Computed values

r2SCAN+rVV10 run on non-crystalline SiO2 with 4.1 surface OH groups per square nanometer, full inhibitor layer of dichlorodimethylsilane (bound by SiMe2Cl2 + H* → SiC2H6Cl* + HCl), 2.8 molecules per nm² in a 1.45 nm² surface cell (remark: one patch of a glass that a learned potential made; the slab has a lower form; this layer may not form) finished: mean length of the Si-O bonds to the surface = 1.64 Å, mean Bader charge of a molecule's largest adsorbed fragment = 0.86 e, change in the cell's dipole moment from the uninhibited surface (positive if its positive end points outward) = 0.60 e Å
r2SCAN+rVV10 run on amorphous WO3 slab with a surface OH density of 4.1 per nm², modeling the native oxide on tungsten, inhibitor layer of trimethoxy(propyl)silane (bound by Si(nPr)(OMe)3 + H* → SiC5H13O2* + CH4O), 0.7 molecules per nm² in a 1.46 nm² surface cell (remark: one patch of a glass that a learned potential made) finished: mean length of the Si-O bonds to the surface = 1.65 Å, mean Bader charge of a molecule's largest adsorbed fragment = 0.92 e, change in the cell's dipole moment from the uninhibited surface (positive if its positive end points outward) = 0.39 e Å